First-principles data

At the optB88-vdW//rev-vdW-DF2 level, cyclo[CH(O)CHCHCHCH]* → C5H5* + O* on the Rh(100) surface (remark: the same calculation in rev-vdW-DF2 missed its lab check) shows an activation barrier from the adsorbed reactant of 0.71 eV.
At the rev-vdW-DF2 level, the elementary step CH3CH2CHCH2* + * → CH3CHCHCH2* + H* on Ir(100) (remark: this method missed its lab check) shows an activation barrier from the adsorbed reactant of 0.29 eV and an energy of the transition state relative to the gas-phase reactant of -1.49 eV.